* VAsCl (space group No. 156): PBE+D3(BJ) density of states within about 0.2 eV of the Fermi level 0.708 states/eV per atom, spin polarisation near the Fermi level -12.61 %, largest spin moment on one atom 0.482 μB
* Sn3Sb (space group Pmmm): PBE density of states within about 0.2 eV of the Fermi level 0.542 states/eV per atom